According to transition-state theory on RPBE with r²SCAN+rVV10's prefactor, a Si adatom on bare NiAl(110) (remark: the same calculation in r2SCAN+rVV10 missed its lab check on barriers) has a rate per path of hopping in the second easiest direction (25 °C) of 380 s⁻¹, a rate per path of hopping in the second easiest direction (100 °C) of 40000 s⁻¹, a rate per path of hopping in the second easiest direction (250 °C) of 8.2e+06 s⁻¹ and a rate per path of hopping in the second easiest direction (400 °C) of 1.5e+08 s⁻¹.